DFT results

LaMnAl$_3$ (R$\bar{3}$m), cobalt-for-manganese substitution (Co$_{Mn}$), sublattice concentration 1/7 by r2SCAN+rVV10 -> density of states within about 0.4 eV of the Fermi level 0.330 states/eV per atom
Sc$_2$InAl$_3$N$_6$ (P$\bar{3}$m1), neutral indium antisite on the scandium site (In$_{Sc}$), periodic cell with 48 atoms by B1WC -> calculated widest gap near the Fermi level 2.560 eV, calculated gap between filled and empty levels 2.560 eV
ScNiSn (Pnma), (100) facet, d$_{slab}$ = 13.2 Å by GAM -> work function 4.08 eV
Zr4NiGe (I422), neutral C interstitial, 24-atom cell, from the pure elements by r2SCAN+SOC (remark: doubtful: it includes the strain energy of another functional's geometry) -> formation energy -0.48 eV
Sc$_2$ZnN (Cmcm) by PET-MAD-S 1.6 (machine-learned potential) -> formation energy -1.26 eV/atom
ZrPtGe (Pnma) by r2SCAN+D3(BJ)-ATM -> density of states within about 0.4 eV of the Fermi level 0.235 states/eV per atom
LaCuNiGe$_2$ (P4/nmm), (100) facet, d$_{slab}$ = 6.3 Å by r2SCAN -> work function 3.85 eV
HfNb$_2$IrO$_8$ (Cmmm), neutral hafnium antisite on the niobium site (Hf$_{Nb}$), periodic cell with 24 atoms by r2SCAN -> mean outward shift of the defect site's first shell of neighbours 0.053 Å, largest shift of a host atom 0.092 Å